crystal	symmetry	case	theory	remark	result
RbCaBrI2	P2_1/m	point defect Te_Br, substitution level 1/6	LDA	-	total magnetization of the cell 1 Bohr magnetons; maximum site-projected spin moment 0.808 Bohr magnetons
SiC2N4	Pn-3m	point defect Ge_N, substitution level 1/16	PBEsol	doubtful: the cell isn't fully relaxed	total magnetization of the cell 1 Bohr magnetons; maximum site-projected spin moment 0.095 Bohr magnetons
Co3Se4O10Cl2	C2/m	point defect H_i^×, 38-atom host supercell	PBEsol	-	total magnetization of the cell 17 Bohr magnetons; maximum site-projected spin moment 2.439 Bohr magnetons
β-calcium tetraborate	-	point defect Cd_B (site 2 of 2), substitution level 1/16	TASK	-	total magnetization of the cell 1 Bohr magnetons; maximum site-projected spin moment 0.568 Bohr magnetons
L12 MnPt3	Pm-3m	Ir substituting for Pt, 1 in 24	HSE06	doubtful	total magnetization of the cell 39.6 Bohr magnetons
P2S5 (phosphorus pentasulfide)	C2/c	point defect Ge_P, substitution level 1/8	LDA	-	total magnetization of the cell 0.993 Bohr magnetons; maximum site-projected spin moment 0.512 Bohr magnetons
stannite-type Cu2CdGeTe4	-	point defect Mn_Cu, substitution level 1/8	r²SCAN+rVV10	doubtful: the moment doesn't fit the electron count, so bands are partly filled on this k-mesh	total magnetization of the cell 4.37 Bohr magnetons; maximum site-projected spin moment 4.385 Bohr magnetons
triclinic CaGe2O5	-	point defect B_Ge (site 1 of 3), substitution level 1/8	PBEsol	-	total magnetization of the cell 1 Bohr magnetons; maximum site-projected spin moment 0.410 Bohr magnetons
Sn2GeSi3N8	R3m	neutral Si vacancy, 28-atom cell	GAM	-	total magnetization of the cell 3.994 Bohr magnetons; maximum site-projected spin moment 0.540 Bohr magnetons
LuCuO2	P6_3/mmc	point defect Sr_Lu, substitution level 1/8	PBEsol	doubtful	total magnetization of the cell 0.341 Bohr magnetons; maximum site-projected spin moment 0.031 Bohr magnetons
Mg6SiO8	Fm-3m	point defect Vac_Mg^×, 60-atom host supercell	HLE16	-	total magnetization of the cell 2 Bohr magnetons; maximum site-projected spin moment 0.261 Bohr magnetons
KCu3Se2	C2/m	Ni substituting for Cu (9-fold site), 1 in 18	r2SCAN	-	total magnetization of the cell 1 Bohr magnetons; maximum site-projected spin moment 0.741 Bohr magnetons
MgSnC2O6	R-3	Ga substituting for C, 1 in 14	PBEsol	-	total magnetization of the cell 1 Bohr magnetons; maximum site-projected spin moment 0.057 Bohr magnetons
Cu2ZnGeTe4	I-4	point defect Fe_Ge, substitution level 1/4	r²SCAN+rVV10	-	total magnetization of the cell 4.002 Bohr magnetons; maximum site-projected spin moment 3.524 Bohr magnetons
Mn2GeS4	Fd-3m	point defect Ge_Mn^×, 28-atom host supercell	HSE12s	-	total magnetization of the cell 34.76 Bohr magnetons; maximum site-projected spin moment 4.577 Bohr magnetons
Rb2MgZnF6	P4/mmm	point defect Vac_Rb^×, 30-atom host supercell	PBEsol	-	total magnetization of the cell 0.972 Bohr magnetons; maximum site-projected spin moment 0.108 Bohr magnetons